formula & system & functional & remark & harmonic ΔG$_{ads}$ at 200 °C, 10 Pa [eV] & harmonic ΔG$_{ads}$ at 300 °C, 10 Pa [eV] & harmonic ΔG$_{ads}$ at 400 °C, 10 Pa [eV] \\
\hline
NHNH adsorbed on W(110) & - & r²SCAN+rVV10//rev-vdW-DF2 & the same calculation in rev-vdW-DF2 missed its lab check on binding energies & -2.93 & -2.66 & -2.40 \\
N2 adsorbed on Si-terminated ZrSi2(021) (axes c < a < b) & - & optB88-vdW//rev-vdW-DF2 & the same calculation in rev-vdW-DF2 missed its lab check on binding energies & 0.71 & 0.92 & 1.14 \\
MoOCl$_3$ adsorbed on the Mo (321) facet & - & RPBE//rev-vdW-DF2 & the same calculation in rev-vdW-DF2 missed its lab check on binding energies; some starts fell apart, so it may be short-lived & -2.83 & -2.52 & -2.22 \\
CH2CHCHCO adsorbed on Ir(211) & - & optB88-vdW//rev-vdW-DF2 & the same calculation in rev-vdW-DF2 missed its lab check on binding energies & -2.01 & -1.72 & -1.43 \\
adsorbed cyclo[CH(SiCl$_3$)CHCHCHCH] on the Si-terminated TaSi$_2$(10-12) surface & - & rev-vdW-DF2 & this method missed its lab check on binding energies & 0.21 & 0.52 & 0.83 \\
CH$_2$CNH on Si-terminated CoSi$_2$(111) & - & RPBE//rev-vdW-DF2 & the same calculation in rev-vdW-DF2 missed its lab check on binding energies & 0.10 & 0.39 & 0.67 \\
HMe-amd adsorbed on Al/Co-terminated CoAl(110) & HMe-amd: N,N'-dimethylacetamidine & r²SCAN+rVV10//rev-vdW-DF2 & the same calculation in rev-vdW-DF2 missed its lab check on binding energies; the slab's lower magnetic state isn't used & -0.58 & -0.26 & 0.06 \\
Al(C$_2$H$_5$)$_3$ adsorbate on the Al/Ir-terminated IrAl(110) facet & - & r²SCAN+rVV10//rev-vdW-DF2 & the same calculation in rev-vdW-DF2 missed its lab check on binding energies; a bond is so stretched that an adsorbate may be little more than its pieces; some starts fell apart, so it may be short-lived & -0.87 & -0.57 & -0.28 \\
SiH$_3$N(CH$_3$)$_2$ on CsCl-type RuSi(110) terminated by both Ru and Si & - & rev-vdW-DF2 & this method missed its lab check on binding energies & -0.66 & -0.36 & -0.07 \\
adsorbed I atom on the Si-terminated HfSi(210) surface (b < c < a) & - & r²SCAN+rVV10//rev-vdW-DF2 & the same calculation in rev-vdW-DF2 missed its lab check on binding energies & -2.00 & -1.80 & -1.59 \\
CH$_3$C(CH$_2$)CH$_3$ adsorbed on the Ru (10-11) facet & - & optB88-vdW//rev-vdW-DF2 & the same calculation in rev-vdW-DF2 missed its lab check on binding energies & -0.23 & 0.04 & 0.30 \\
Al(N(CH$_3$)$_2$)2Cp(ads) on aluminum/nickel-terminated NiAl(110) & - & r²SCAN+rVV10//rev-vdW-DF2 & the same calculation in rev-vdW-DF2 missed its lab check on binding energies & -0.99 & -0.64 & -0.31 \\
Si$_3$H$_8$ on a C54 TiSi$_2$(131) surface terminated by both Si and Ti atoms (indexed with a < b < c) & - & optB88-vdW//rev-vdW-DF2 & the same calculation in rev-vdW-DF2 missed its lab check on binding energies & -0.41 & -0.09 & 0.23 \\
H$_2$ adsorbed on the Rh (111) facet & - & optB88-vdW//rev-vdW-DF2 & the same calculation in rev-vdW-DF2 missed its lab check on binding energies & 0.52 & 0.70 & 0.89 \\
adsorbed cyclo[CH$_2$CH$_2$CH$_2$CHCH] on the Si-terminated Mo$_5$Si$_3$(110) surface & - & rev-vdW-DF2 & this method missed its lab check on binding energies & -0.15 & 0.14 & 0.42 \\
CH$_3$ adsorbate on the Al/Rh-terminated RhAl(110) facet & - & optB88-vdW//rev-vdW-DF2 & the same calculation in rev-vdW-DF2 missed its lab check on binding energies & -0.61 & -0.37 & -0.13 \\